Q: What does r²SCAN give for cubic MnFe2 (110) [Fd-3m, #227]?
A: The work function is 3.90 eV.

Q: What does r²SCAN give for the (10-12) surface of YCoSi [P63/mmc]?
A: The work function is 3.92 eV.

Task: estimate the r²SCAN result for hexagonal Ti2Sn (10-12) [P63/mmc, #194].
Answer: work function 4.08 eV

Task: estimate the r²SCAN result for the (010) facet of monoclinic iron monoaluminide (FeAl) [P21/m, #11].
Answer: work function 4.57 eV

Q: What does r²SCAN give for the (010) surface of TaMnAl [Imma]?
A: The work function is 4.01 eV.

Q: What does r²SCAN give for monoclinic AgNiPd3Se4 (100) [P21, #4] (without spin polarization)?
A: The work function is 4.93 eV.

Task: estimate the GGA-PBEsol result for the (01-15) surface of La2Ru3Ge [R-3m].
Answer: work function 3.17 eV

Task: estimate the r²SCAN result for the (110) surface of LiTiPtAl [F-43m].
Answer: work function 3.52 eV